At the ωB97X-D3(BJ) level, gaseous CF2ClBr⁺ (doublet, cation of: bromochlorodifluoromethane) shows a bond angle ∠(F–C–F) of 113 degrees.